DFT results

* Si0.5Ge0.5(100)-(2×1):H surface (one H per dimer atom), reaction Si-H* + Si2Cl6 → Si-Si(SiCl3)Cl2* + HCl (ligand exchange on a hydrogen-ended surface; SiCl3 = trichlorosilyl), 1.22 nm² cell: rev-vdW-DF2//r²SCAN+rVV10 (remark: not checked against measurements; one random arrangement of the alloy) activation energy from the adsorbed state 1.69 eV, ΔE‡ measured from the infinitely separated reactants 1.24 eV, reverse barrier from the adsorbed products 0.96 eV, maximum uphill energy along the full pathway through desorption, from any state to any later one 1.69 eV
* OH-terminated α-cristobalite SiO2(101) with 4.9 OH nm⁻² as single silanols, reaction In-O-H* + GaMe3 → In-O-GaMe2* + CH4 (next cycle's ligand exchange; following O-H* + InMe3 → O-InMe2* + CH4 and then O-InMe2* + H2O → O-InMe(OH)* + CH4 and then O-InMe(OH)* + H2O → O-In(OH)2* + CH4; the grafted In is bonded to one O and one OH of the surface), 1.63 nm² cell: HSE06-D3(BJ)//r²SCAN+rVV10 with a ωB97M-V cluster correction (remark: r2SCAN+rVV10 missed its lab check on barriers; a barrierless path may exist; a higher saddle may lie on the way; the saddle covers only a later part of the step; the starting surface has a lower form) activation energy measured from the first image of the path 1.78 eV, energy of the activated complex with the isolated reactants taken as zero -0.26 eV
* bare germanium (001) wafer surface, 2×1 reconstructed, reaction SnH4(g) → SnH3* + H* (dissociative adsorption) at the two atoms of one dimer (bare Ge and bare Ge), 2.56 nm² cell: RPBE//r²SCAN+rVV10 (remark: r2SCAN+rVV10 missed its lab check on barriers; a barrierless path may exist) activation energy from the adsorbed state 0.25 eV, ΔE‡ measured from the infinitely separated reactants 0.22 eV, energy barrier of the reverse step 1.37 eV
* amorphous Ta2O5 with 4.7 OH per nm², reaction O-H* + Ta(NtBu)(NEt2)3 → O-Ta(NtBu)(NEt2)2* + HNEt2 (first ligand exchange), 1.27 nm² cell: r²SCAN+rVV10 (remark: this method missed its lab check on barriers; no saddle was found; one patch of a glass that a learned potential made; the barrier from the intact adsorbed state is unknown) Ea from the start of the path 0.00 eV, maximum uphill energy along the full pathway through desorption, from any state to any later one 0.82 eV
* β-Si3N4(10-10) (NH2: 4.5 nm⁻², NH: 4.5 nm⁻²), etch step (*N)Si(OH)3 + H2O(g) → *NH + Si(OH)4(g) (H2O breaking the last Si-N back bond; once the site has reacted with 2 H2O; the site also has a dative bond to *NH2), 1.32 nm² cell: r²SCAN+rVV10 (remark: this method missed its lab check on barriers; a barrierless path may exist; a higher saddle may lie on the way; a lower path may exist) activation energy from the adsorbed state 1.15 eV, transition-state energy minus the sum of the isolated reactant energies 0.40 eV, reverse barrier from the adsorbed products 2.04 eV, largest forward energy span between any two states of the reaction profile, including desorption 1.43 eV
* (2×1)-reconstructed Si(100) carrying one Br on every dimer atom, etch step (*Si)2SiBr2 + HBr(g) → (*Si)SiBr3 + *SiH (HBr breaking the Si-Si back bond; once the site has reacted with 1 Br2), 1.18 nm² cell: ωB97M-V//r²SCAN+rVV10 (remark: r2SCAN+rVV10 missed its lab check on barriers; a higher saddle may lie on the way; a lower path may exist; includes the strain of a crowded layer; one ligand starts as a bridge to another atom; other bonds change too; the saddle covers only a later part of the step) activation energy from the adsorbed state 2.62 eV, relative energy of the transition state, with the separated reactants as zero 2.41 eV, overall barrier (largest rise from any state to a later one) 2.62 eV
* hydroxylated (0001) surface of hexagonal La2O3 with 10.0 OH groups per nm², reaction O-AlMe2* + H2O → O-AlMe(OH)* + CH4 (co-reactant's ligand exchange; following O-H* + AlMe3 → O-AlMe2* + CH4; the grafted Al is bonded to one O and one OH of the surface), 1.20 nm² cell: RPBE//r²SCAN+rVV10 (remark: r2SCAN+rVV10 missed its lab check on barriers; a higher saddle may lie on the way; the barrier may be largely the molecule's release from another site) activation energy from the adsorbed state 1.20 eV, ΔE‡ measured from the infinitely separated reactants 0.82 eV, reverse barrier from the adsorbed products 2.30 eV
* clean GaAs(110) under −1.5% biaxial strain, reaction AsH3(g) → AsH2* + H* (dissociative adsorption; AsH2 goes to the Ga atom and H to the As atom) at two bonded surface atoms (bare Ga and bare As), 1.31 nm² cell: r²SCAN+rVV10 (remark: this method missed its lab check on barriers) activation energy from the adsorbed state 1.20 eV, ΔE‡ measured from the infinitely separated reactants 0.54 eV, energy barrier of the reverse step 0.70 eV
* H-terminated InN(0001), reaction N2H4(g) + H* → N2H3* + H2(g) (exchange with a surface group; the molecule's H atom bonds to the surface group's H atom, and the rest of the molecule stays on the surface) at a surface In atom, H on three top atoms in four, 1.30 nm² cell: HSE06-D3(BJ)//r²SCAN+rVV10 (remark: not checked against measurements; other bonds change too) activation energy from the adsorbed state 0.94 eV, ΔE‡ measured from the infinitely separated reactants -1.01 eV, reverse barrier (from the adsorbed state) 0.74 eV, maximum uphill energy along the full pathway through desorption, from any state to any later one 1.04 eV
* H-terminated GaN(0001) apart from the reaction site, reaction H2O(g) + Cl* → OH* + HCl(g) (exchange with a surface group; the molecule's H atom bonds to the surface group's Cl atom, and the rest of the molecule stays on the surface) at a surface Ga atom, H on three top atoms in four, a neighbouring Ga bears H, 1.05 nm² cell: RPBE//r²SCAN+rVV10 (remark: not checked against measurements; no saddle was found) activation energy from the adsorbed state 1.68 eV
* HfF4 (100), ligand transfer F* + TiCl4 → Cl* + TiFCl3, which hands Cl to a top Hf atom (originally bonded to 6 F; already with 2 Cl in place of as many F), 1.52 nm² cell: rev-vdW-DF2//r²SCAN+rVV10 (remark: r2SCAN+rVV10 missed its lab check on barriers; a higher saddle may lie on the way; other bonds change too; the barrier may be largely the molecule's release from another site; the saddle may be that of another motion) activation energy from the adsorbed state 0.60 eV, relative energy of the transition state, with the separated reactants as zero 0.09 eV, reverse barrier from the adsorbed products 0.26 eV, effective activation energy Ea,eff (largest uphill climb from any state to a later one, desorption included) 1.20 eV
* monoclinic HfO2(-111) with hydroxyl coverages of 2.3 OH/nm² (terminal) and 2.3 OH/nm² (bridging), reaction O-SiH2(NHtBu)* + H2O → O-SiH2(OH)* + tBuNH2 (co-reactant's ligand exchange; following O-H* + SiH2(NHtBu)2 → O-SiH2(NHtBu)* + tBuNH2; the grafted Si is bonded to two O of the surface), 1.31 nm² cell: RPBE//r²SCAN+rVV10 (remark: r2SCAN+rVV10 missed its lab check on barriers; a higher saddle may lie on the way; the barrier may be largely the molecule's release from another site) activation energy from the adsorbed state 1.93 eV, ΔE‡ measured from the infinitely separated reactants 1.25 eV